| compound | symmetry | system | functional | remark | ⟨τph-def⁻¹⟩ at 2 THz (IFC perturbation only) [ns⁻¹] | ⟨τph-def⁻¹⟩ at 3 THz (IFC perturbation only) [ns⁻¹] | ⟨τph-def⁻¹⟩ at 4 THz (IFC perturbation only) [ns⁻¹] | ⟨τph-def⁻¹⟩ at 6 THz (IFC perturbation only) [ns⁻¹] | ⟨τph-def⁻¹⟩ at 8 THz (IFC perturbation only) [ns⁻¹] | ⟨τph-def⁻¹⟩ at 12 THz (IFC perturbation only) [ns⁻¹] |
|---|---|---|---|---|---|---|---|---|---|---|
| 4H-SiC | P63mc | In on C's site, 4H polytype, hexagonal (h) C site, charge -1, no free-carrier scattering, 1e20 defects/cm³ | PBEsol (partly with r2SCAN force constants) + T-matrix and Boltzmann transport | the same calculation in r2SCAN missed its lab check on dopants that give free carriers; the defect's scattering is probably a little low; from a small supercell, whose images affect the defect strongly | 0.29 | 1.6 | 6.0 | 170 | 180 | 130 |